First-principles data

[PBEsol (partly with r2SCAN force constants) + T-matrix and Boltzmann transport] β-trisilicon tetranitride, Fe in an interstitial position, neutral, 2 unpaired electrons, 1e20 defects/cm³, averaged over directions (remark: the same calculation in r2SCAN missed its lab check; leaves out scattering by the defect's spin or reorientation; may not be converged in the phonon mesh; this method makes the pure crystal's conductivity far too high; rough, as an atom is too loosely held to be harmonic): additional thermal resistivity at 300 K = 4.3 m K/kW